Simulation summary

Crystal	Space group	Case	Method	Remark	Result
1T-SnSSe	-	two-dimensional (2D) nanosheet, 4 layers	PBEsol+D3(BJ)	doubtful	conduction band minimum below the vacuum level 5.26 eV
cubic germanium nitride (Ge<sub>3</sub>N<sub>4</sub>)	#220	neutral copper interstitial defect (Cu<sub>i</sub>), 28-atom cell, Ge-rich	MACE-MPA-0 (machine-learned potential)	-	E<sub>f</sub> 3.60 eV
Cu2AgTaS2Te2	P2	-	LDA	-	average electron effective mass 1.05 m_e
TaNbC2	R-3m	(11-20) surface, 7.9 Å film	PBEsol	doubtful: it includes the strain energy of another functional's geometry	surface formation energy 3.61 J/m²